| Formula | System | Method | Remark | Result |
|---|---|---|---|---|
| bare TiN(100) | surface Ti atom (bonded to 5 N, and to N of the adsorbate; 0.2 Å above the adsorbate-free surface's top heavy atom) beside the adsorbed product of the step Zr(NMe2)4 → Zr(NMe2)3* + NMe2*, coverage 0.86 per nm² | PBEsol ΔSCF on r2SCAN+rVV10 geometries | its lab check passed, but had no case like this; the program warned about the relaxation's electronic state; the product may have lower forms | Ti 2p3/2 core-level shift with respect to the substrate line 0.40 eV |
| clean C54-TiSi2(001) | surface Ti atom (bonded to 6 Si, and to C of the adsorbate; 0.1 Å below the adsorbate-free surface's top heavy atom; one of 2 alike) beside reacted CF (split into C (on Si and Ti) and F (on Ti)), adsorbed at an areal density of 0.64/nm² | PBEsol ΔSCF on r2SCAN+rVV10 geometries | its lab check passed, but had no case like this; the thin slab distorts; the surface is metastable, as it has a lower form; other products may be lower | Ti 2p3/2 core-level shift with respect to the substrate line 0.45 eV |
| TiO2(001) (anatase, hydroxylated, terminal OH at 4.7 nm⁻²) | surface Ti atom (bonded to 5 O, and to F of the adsorbate; 1.6 Å below the adsorbate-free surface's top heavy atom; one of 2 alike) beside intact adsorbed ClF3, adsorbed at an areal density of 0.78/nm² | r2SCAN ΔSCF on r2SCAN+rVV10 geometries | its lab check passed, but had no case like this; the real surface's full reconstruction is left out; partly dissociated, with a bond stretched by over 18%; less sure for a transition metal in a compound | Ti 2p3/2 core-level shift with respect to the substrate line 0.12 eV; Ti 2p3/2 core-level shift excluding final-state screening, relative to the same line of the substrate -0.05 eV; Ti 2p3/2 XPS shift due to final-state effects, measured from the substrate's own peak 0.17 eV |